HSE06 run on SnAlAgSc in #47 (remark: without LO-TO splitting) finished: highest zone-center phonon frequency = 263 cm⁻¹
PBEsol run on ordered ZnSn0.5Si0.5O3 in #146 (remark: without LO-TO splitting) finished: highest zone-center phonon frequency = 743 cm⁻¹
MACE-MPA-0 (machine-learned potential) run on CoTaHfSi2 in #119 (remark: without LO-TO splitting) finished: highest zone-center phonon frequency = 570 cm⁻¹
PBEsol run on ordered In0.25Sc0.125Al0.625N in #8 (remark: without LO-TO splitting) finished: highest zone-center phonon frequency = 781 cm⁻¹
PET-OMat-S (machine-learned potential) run on Zr5Hf2C3N4 in #160 (remark: without LO-TO splitting) finished: highest zone-center phonon frequency = 644 cm⁻¹
PBEsol run on Cu2YLaO4 in #164 (remark: without LO-TO splitting) finished: highest zone-center phonon frequency = 718 cm⁻¹
PET-MAD-S 1.6 (machine-learned potential) run on AgMg2Cl5 in #63 (remark: without LO-TO splitting) finished: highest zone-center phonon frequency = 334 cm⁻¹
PBEsol+D3(BJ) run on CaCdOS in P63mc (remark: without LO-TO splitting) finished: highest zone-center phonon frequency = 561 cm⁻¹
MACE-MPA-0 (machine-learned potential) run on Ni2PdLu3 in #123 (remark: without LO-TO splitting) finished: highest zone-center phonon frequency = 123 cm⁻¹
PBEsol run on NiIrP in #129 (remark: without LO-TO splitting) finished: highest zone-center phonon frequency = 507 cm⁻¹
r²SCAN+D3(BJ)-ATM run on AuTl2K3O2Te in #115 (remark: without LO-TO splitting) finished: highest zone-center phonon frequency = 573 cm⁻¹
EAM (force field) run on Cu2Au3 in #164 (remark: without LO-TO splitting) finished: highest zone-center phonon frequency = 199 cm⁻¹
PET-OMat-S (machine-learned potential) run on Ga4HgAs4S in #160 (remark: without LO-TO splitting) finished: highest zone-center phonon frequency = 333 cm⁻¹
HSE06 run on Co2AuCuSn4 in P-3m1 (remark: without LO-TO splitting) finished: highest zone-center phonon frequency = 245 cm⁻¹
MACE-MPA-0 (machine-learned potential) run on BiGa3Te2 in #139 (remark: without LO-TO splitting) finished: highest zone-center phonon frequency = 126 cm⁻¹
PBEsol run on CoV6Si7 in #123 (remark: without LO-TO splitting) finished: highest zone-center phonon frequency = 411 cm⁻¹
PET-OMat-S (machine-learned potential) run on HfSiGe2 in #38 (remark: without LO-TO splitting) finished: highest zone-center phonon frequency = 349 cm⁻¹
PBEsol run on CdMg3KP3 in #25 (remark: without LO-TO splitting) finished: highest zone-center phonon frequency = 355 cm⁻¹
MACE-MPA-0 (machine-learned potential) run on Sc2BC2 in #139, (001) in-plane biaxial strain of +1.5%, no out-of-plane cell relaxation (remark: without LO-TO splitting) finished: highest zone-center phonon frequency = 1326 cm⁻¹
rVV10 run on V2Se3 in #12 (remark: without LO-TO splitting) finished: highest zone-center phonon frequency = 334 cm⁻¹
MACE-MPA-0 (machine-learned potential) run on Be3Mg2Se4Te in #44 (remark: without LO-TO splitting) finished: highest zone-center phonon frequency = 531 cm⁻¹
MACE-MPA-0 (machine-learned potential) run on Pb3STe2 in #156 (remark: without LO-TO splitting) finished: highest zone-center phonon frequency = 232 cm⁻¹
PBEsol run on Al6Cu3Ru in #156 (remark: without LO-TO splitting) finished: highest zone-center phonon frequency = 392 cm⁻¹
PBEsol run on lithium iodate in #173, -1% uniaxial deformation along [0001] (remark: without LO-TO splitting) finished: highest zone-center phonon frequency = 777 cm⁻¹ [experiment: unstrained LiIO3 (P63): highest zone-centre phonon 848 cm⁻¹ (single crystal, E1 polar mode, Raman)]